Calculated properties

compound, symmetry, system, method, separation of the indium–phosphorus neighbours most extended by the load at 0% applied tensile strain [Å], separation of the indium–phosphorus neighbours most extended by the load at 1% applied tensile strain [Å], separation of the indium–phosphorus neighbours most extended by the load at 2.5% applied tensile strain [Å], separation of the indium–phosphorus neighbours most extended by the load at 5% applied tensile strain [Å], separation of the indium–phosphorus neighbours most extended by the load at 7.5% applied tensile strain [Å], separation of the indium–phosphorus neighbours most extended by the load at 10% applied tensile strain [Å]
InP, P6₃mc, "wurtzite phase, under uniaxial tensile stress in the [0001] direction", r2SCAN, 2.564, 2.576, 2.597, 2.636, 2.684, 2.740